tricobalt tellurate (space group C2/c, #15)
functional: r2SCAN+U
energy separation to the next valence band of the same spin: 0.00 eV

NiAl2S4 (space group Imma)
functional: r²SCAN
energy separation to the next valence band of the same spin: 0.24 eV

DyCrTeO6 (space group P-31c)
functional: r2SCAN+U
energy separation to the next valence band of the same spin: 0.00 eV

Rb2LiAmCl6 (space group Fm-3m, #225)
functional: r2SCAN+rVV10
energy separation to the next valence band of the same spin: 0.17 eV

CsCaNpBr6 (space group P-31c, #163)
functional: r2SCAN+rVV10
energy separation to the next valence band of the same spin: 0.00 eV
absolute energy difference between the majority- and minority-spin VBMs: 2.22 eV

C20H28Cl2CoN8O12 (space group P-1, #2)
functional: r2SCAN+rVV10
energy separation to the next valence band of the same spin: 0.03 eV
absolute energy difference between the majority- and minority-spin VBMs: 0.01 eV

Tl3NiMn2Cl9 (space group P-3m1)
functional: r2SCAN+U
energy separation to the next valence band of the same spin: 0.00 eV

Ni3O(OH)4 (space group P-3m1, #164)
functional: r2SCAN+U+rVV10
energy separation to the next valence band of the same spin: 0.00 eV